Calculations on Sc2InGaO6 in R3 (+1.5% biaxial strain in the (0001) plane, other dimensions held) with GGA-PBE yield a strain-induced change in total energy of 6.622 meV atom⁻¹ and a mean in-plane normal stress in the tension-positive convention of 6.107 GPa.
Calculations on In3GaO6 in #146 (+1.5% shear strain between [11-20] and [0001]) with GGA-PBE yield a strain-induced change in total energy of 0.506 meV atom⁻¹ and a tangential stress of 0.869 GPa.
With SevenNet-l3i5 (machine-learned potential), we obtain for TaNbC in P3m1 (+3% biaxial strain in the (11-20) plane) a strain-induced change in total energy of 31.53 meV atom⁻¹ and a mean in-plane normal stress in the tension-positive convention of 11.39 GPa.
Calculations on Ga2TeSe in P-6m2 (-2% biaxial strain in the (0001) plane) with PET-OMat-S+D3(BJ) (machine-learned potential) yield a strain-induced change in total energy of 6.744 meV atom⁻¹ and a mean in-plane normal stress in the tension-positive convention of -2.066 GPa.